Computed values

Hf5Te2 (space group I4/mmm) by r2SCAN+rVV10 → volume per atom 24.1 Å³/atom
BiAs2P7 (space group P21/c), (011) surface by DFT (r2SCAN) → ionization energy 5.52 eV
MgZnAs4 (space group F222) by DFT (r2SCAN) → modulus of rigidity (G) 26 GPa, elastic modulus 65 GPa
Sm2SiO4(SeO4) (space group P-1) by r2SCAN+rVV10 → self-trapping energy for holes 0.89 eV, self-trapped hole level depth 2.12 eV